1. RhFe9Mn3 (space group P1, No. 1), (02-3) facet: DFT (r2SCAN) E_surf 2.25 J m⁻²
2. Zr8O2N3 (space group C2/m, No. 12), (111) facet: DFT (r2SCAN) E_surf 1.77 J m⁻²
3. Sc4Y3LaO12 (space group Pm, No. 6): hybrid DFT (HSE06) computed E_g^dir 6.19 eV, crystallographic density D_x 5.17 g/cm^3, E_hull (compound itself excluded from the hull) 31 meV per atom
4. La5Ga2Sb2 (space group Cmce): DFT (r2SCAN) largest local moment 0.17 μB, μ_0M 0.04 T, magnitude of the spin polarization at the Fermi level 67 %
5. Ti16LiC8As7 (space group P-6m2, No. 187): DFT (r2SCAN) (remark: the magnetic order is undecided) largest local moment 0.14 μB, μ_0M 0.03 T, magnitude of the spin polarization at the Fermi level 3 %, energetic preference for ferromagnetism over the lowest-lying alternative ordering 0.0 meV per magnetic atom
6. wurtzite ZnTe (space group P6_3mc, No. 186), interstitial F atom: the study of a defect in DD-RSH-CAM (with r²SCAN+rVV10's lattice and size correction) E_C − E_D (DD-RSH-CAM) 2.56 eV, defect acceptor level above the VBM (DD-RSH-CAM) 0.28 eV, DD-RSH-CAM energy separation between the deepest defect level and the nearer of the VBM and CBM 0.28 eV
7. Tl2HgTe (space group R-3m, No. 166), (10-17) facet: r²SCAN+rVV10 E_surf 0.33 J m⁻²
8. InCu2BSe4 (space group I-42m, No. 121): r²SCANh volume per atom 20.3 Å³/atom